compound; system; method; remark; result
HF-induced Si–C bond rupture in SiF3-C(SiH3)3 (a molecular model of SiC or SiCO) in aqueous media; 3 further explicit waters, etchant at 1 mol/L, associative path; r²SCAN-D4/SMD//B3LYP-D4; this method missed its lab check; "Gibbs energy of the reactant complex relative to the separated reactants (25 °C) 27.9 kJ/mol; Gibbs energy of the first transition state relative to the separated reactants (Si-F forms and H transfer, 25 °C) 33.2 kJ/mol; Gibbs energy of the intermediate relative to the separated reactants (adduct, 25 °C) 7.7 kJ/mol; Gibbs energy of the second transition state relative to the separated reactants (Si-C breaks and H transfer, 25 °C) 119.3 kJ/mol; Gibbs energy of the product complex relative to the separated reactants (25 °C) -69.3 kJ/mol"
F⁻ attack on a MoO2(OH)-OMoO2OH cluster representing MoO3 with Mo–O bond rupture in aqueous medium; 4 further explicit waters, etchant at 1 mol/L, a path on which the metal first binds the new group; ωB97M-V/SMD//B3LYP-D4; "this method missed its lab check; includes the metal's uptake of water; the metal may hold too few waters; forms with a further bridge, which can be much lower, were left out"; "Gibbs energy of the reactant complex relative to the separated reactants (25 °C) -29.4 kJ/mol; Gibbs energy of the first transition state relative to the separated reactants (Mo-F forms and H transfer, 25 °C) -16.0 kJ/mol; Gibbs energy of the intermediate relative to the separated reactants (with the bond whole and a new group other than water on the metal, 25 °C) -52.5 kJ/mol; Gibbs energy of the second transition state relative to the separated reactants (Mo-O breaks and H transfer, 25 °C) -11.2 kJ/mol; Gibbs energy of the product complex relative to the separated reactants (25 °C) -34.8 kJ/mol"
Ge–Ge bond oxidation in GeH(GeH3)(OH)-GeH3 (a germanium cluster model) by H2SO5 in aqueous solution; 3 further explicit waters, etchant at 1 mol/L, its parts already together, multistep oxidation; PBE0-D3(BJ)/SMD//B3LYP-D4; this method missed its lab check; "Gibbs energy of the reactant complex relative to the separated reactants (25 °C) 4.8 kJ/mol; Gibbs energy of the first intermediate relative to the separated reactants (adduct, 25 °C) 17.9 kJ/mol; Gibbs energy of the second intermediate relative to the separated reactants (adduct, 25 °C) 20.6 kJ/mol; Gibbs energy of the third transition state relative to the separated reactants (2 Ge-O bonds form, Ge-Ge breaks and O-O breaks, 25 °C) 88.9 kJ/mol; Gibbs energy of the product complex relative to the separated reactants (25 °C) -366.8 kJ/mol"
cleavage of the Ti–O bond of Ti(OH)3–OSi(OH)3, a molecular model of titanium silicate, by HF together with H3O⁺ in water; 3 further explicit waters, etchant at 1 mol/L, its parts already together, a path on which the metal first binds the new group; LC-ωPBE-D3(BJ)/SMD//B3LYP-D4; "this method missed its lab check; includes the metal's uptake of water; the metal may hold too few waters; forms with a further bridge, which can be much lower, were left out"; "Gibbs energy of the reactant complex relative to the separated reactants (25 °C) -20.0 kJ/mol; Gibbs energy of the first intermediate relative to the separated reactants (with the bond whole and a new group other than water on the metal, 25 °C) -59.1 kJ/mol; Gibbs energy of the second intermediate relative to the separated reactants (with the bond whole and a new group other than water on the metal, 25 °C) -40.8 kJ/mol; Gibbs energy of the third transition state relative to the separated reactants (Ti-O breaks, 25 °C) -28.6 kJ/mol; Gibbs energy of the product complex relative to the separated reactants (25 °C) -36.1 kJ/mol"